Calculated properties

When TiRhCoPb (F-43m) is calculated with SevenNet-0 (machine-learned potential) (remark: not the ground state), the lowest optical phonon at the zone centre (negative if imaginary) is 70.80 cm⁻¹.
We ran MACE-MPA-0 (machine-learned potential) on hexagonal Ta-V-Ir compound TaVIr6 (P-6m2, hexagonal) and found that its lowest optical phonon at the zone centre (negative if imaginary) is 83.16 cm⁻¹.
We ran N12 on Sc3GeN (Pm-3m) and found that its lowest optical phonon at the zone centre (negative if imaginary) is 141.1 cm⁻¹.
When monoclinic Au2In2S3Te (C2, monoclinic) is calculated with DFT-r2SCAN, the lowest optical phonon at the zone centre (negative if imaginary) is 42.76 cm⁻¹.
We ran SevenNet-l3i5 (machine-learned potential) on rhombohedral ordered Hg0.8Zn0.2Se (R-3m, rhombohedral) and found that its lowest optical phonon at the zone centre (negative if imaginary) is -69.53 cm⁻¹.
When LuNiP2 (P4/nmm) is calculated with HISS, the lowest optical phonon at the zone centre (negative if imaginary) is -161.2 cm⁻¹.
When tetragonal Ba2RuZnN (barium ruthenium zinc nitride) (P4/mmm, tetragonal) is calculated with SevenNet-0 (machine-learned potential), the lowest optical phonon at the zone centre (negative if imaginary) is 26.39 cm⁻¹.
When Ti3SbO2 (P-3m1) is calculated with HISS, the lowest optical phonon at the zone centre (negative if imaginary) is 37.12 cm⁻¹.
We ran DFT-HSE06 on tetragonal Nb-W-Co compound Nb5WCo4 (P4/mmm, tetragonal) and found that its lowest optical phonon at the zone centre (negative if imaginary) is 32.94 cm⁻¹.
When tetragonal Fe-Ru-In compound FeRu4In5 (P4/mmm, tetragonal) is calculated with SevenNet-l3i5 (machine-learned potential), the lowest optical phonon at the zone centre (negative if imaginary) is 39.45 cm⁻¹.
We ran vdW-DF-C09 on cubic Li2MoSe4 (lithium molybdenum selenide) (Fd-3m, cubic) and found that its lowest optical phonon at the zone centre (negative if imaginary) is 59.82 cm⁻¹.
We ran MACE-MPA-0 (machine-learned potential) on rhombohedral HfTi3C3Si (R3m, rhombohedral) and found that its lowest optical phonon at the zone centre (negative if imaginary) is 114.9 cm⁻¹.